Computed values

| Compound | Space group | Functional | Result |
|---|---|---|---|
| Cd4SeO3 | P-43m | vdW-DF-cx | volume 19 Å³ per atom |
| KPt2Se3 | R-3m | r2SCAN meta-GGA | lowest optical phonon at the zone centre (negative if imaginary) 52.20 cm⁻¹; mean lattice thermal conductivity at 300 K 2.942 W/(m K); lattice thermal conductivity across the c axis at 300 K 4.096 W/(m K); lattice thermal conductivity along the c axis at 300 K 0.635 W/(m K); mean lattice thermal conductivity at 300 K with a single isotope of each element 3.007 W/(m K) |
| CuSiS3 | C2/m | HSE06 hybrid DFT | net moment 0.2 μB per atom |
| CaHfPt2 | P4/mmm | r2SCAN meta-GGA | volume 20 Å³ per atom |